Simulation summary

* zincite (OZn), F(O)–N(O) pair, charge +1, spin 1/2, about Cs symmetry, nucleus: Zn with 1 N at 1.94 Å and 3 O at 1.98 to 1.99 Å, 1.94 Å from the atom with the most spin: r2SCAN on HSE06 geometries (remark: the isotropic part lacks core polarization) a_iso(⁶⁷Zn) -24.2 MHz, ⁶⁷Zn anisotropic hyperfine constant b (A∥ = a + 2b) -2.94 MHz